First-principles data

crystal	space group	theory	result
SnPb5O8	P-1	r2SCAN+rVV10	mean distance from Pb to its 3 nearest neighbours 2.209 Å
Ca3SnPb2Hg3O6Cl6	Cm	HSE06	mean distance from Pb to its 3 nearest neighbours 2.373 Å; mean distance from Sn to its 3 nearest neighbours 2.160 Å